InBN2 [P-4m2, no. 115], (110) biaxial strain, ε = +0.75% by TPSSh => calculated band gap 1.37 eV
MgScHf [P3m1] by GGA-PBEsol => calculated band gap 0.00 eV
TiMo2GaC2 [P63/mmc] by PBEsol+DMFT => calculated band gap 0.00 eV
BiSb3S4Te2 [Cm, no. 8] by HSE06+D3(BJ) => calculated band gap 0.84 eV
Ba3OS2 [P-3m1, no. 164] by DD-RSH-CAM => calculated band gap 3.74 eV
ScBiO4 [P2/c] by HSE => calculated band gap 2.79 eV
Sn2RuMn5Sc4 [C2/m, no. 12] by HSE => calculated band gap 0.00 eV
Al4CaAs4Se [R3m, no. 160] by HSE => calculated band gap 1.90 eV